First-principles data

crystal	space group	system	theory	remark	result
Rh2In2Sn	P4/mbm	(101) surface, 11.4 Å film	r²SCAN+SOC	doubtful: it includes the strain energy of another functional's geometry	specific surface energy 1.11 J/m^2
TaNi2Al5 (100)	I4/mmm	5.9 Å film	r²SCAN	-	E_vac − E_F 4.49 eV
V6W	P-1	-	LDA	-	theoretical E_gap 0.00 eV
CaMg4Pd2 (001)	P42/mnm	4.4 Å film	r²SCAN	-	specific surface energy 0.92 J/m^2